Simulation summary

compound & case & method & r$_{min}$(Sb–Mo) measured from the solute [Å] & Bader charge of the antimony solute [e] & atomic volume of the Sb solute (Voronoi) [Å³] \\
\hline
Sb solute at the Σ5(310)[001] STGB in bcc Mo & most stable site, solute coverage of 1 atom per 0.78 nm² & r2SCAN & 2.68 & -0.47 & 18.4 \\